rVV10 predicts that triclinic HfS2Cl2 (P-1, #2) has an E_form of -1.54 eV/atom. r2SCAN gives monoclinic Ba2SrPbPt2O6 (Cm, #8) (+0.8% biaxial strain in the (010) plane) an E(ε) − E(0) of 1.228 meV per atom and a half-trace of the in-plane stress tensor (compression negative) of 1.449 GPa. r2SCAN predicts that rhombohedral GeSi8C (R3m, #160) (+1.5% biaxial strain in the (10-10) plane) has a density of states within about 0.2 eV of the Fermi energy of 0.040 states/eV per atom, an E(ε) − E(0) of 5.621 meV per atom and a half-trace of the in-plane stress tensor (compression negative) of 3.237 GPa. PBEsol gives monoclinic Sc4AsSb2Bi (P2/m, #10) a volume per atom of 23.7 Å³ per atom. PET-MAD-S 1.6 (machine-learned potential) gives trigonal InAl5P3Bi3 (P3m1, #156) an incompressibility of 56 GPa. HSE06 predicts that trigonal Mo3Rh2Pt (P3m1, #156) has a density of states within about 0.2 eV of the Fermi energy of 0.821 states/eV per atom. PBEsol gives monoclinic ordered Mg0.25Zn0.75S (Pm, #6) a min. optical phonon freq. at Γ (imag. as negative) of 65.71 cm-1, a mean high-frequency relative permittivity of 5.522 and a long-wavelength refractive index n∞ averaged over polarisation directions of 2.350. rSCAN predicts that cubic TiTaWGa (F-43m, #216) has a volume per atom of 16.2 Å³ per atom. r2SCAN predicts that HfZrTi2As2 (I4mm) has a volume per atom of 17.5 Å³ per atom. r2SCAN gives CsAgMgTe2 (I-4m2) (-1.5% uniaxial strain along [100]) a volume per atom of 33.7 Å³ per atom. r2SCAN+D3(BJ) gives AgZnPO4 (I-4) (+1.6% biaxial strain in the (001) plane, other dimensions held) a min. optical phonon freq. at Γ (imag. as negative) of 71.87 cm-1, a mean high-frequency relative permittivity of 2.889, a long-wavelength refractive index n∞ averaged over polarisation directions of 1.700 and a ne − no of -0.016. HSE06 gives triclinic Cu2Pb3GeAs6 (P1, #1) a computed band-gap energy of 0.00 eV. PBEsol predicts that rhombohedral GeTiO3 (R-3, #148) has a min. optical phonon freq. at Γ (imag. as negative) of 95.34 cm-1. r2SCAN gives monoclinic Ga2Hf2O7 (C2/m, #12) an E_form of -2.78 eV/atom. SevenNet-0 (machine-learned potential) predicts that cubic TiNbCr4 (F-43m, #216) has a volume per atom of 13.8 Å³ per atom. r2SCAN+SOC predicts that tetragonal HgInAt4 (I-4, #82) has a density of states within about 0.2 eV of the Fermi energy of 0.527 states/eV per atom.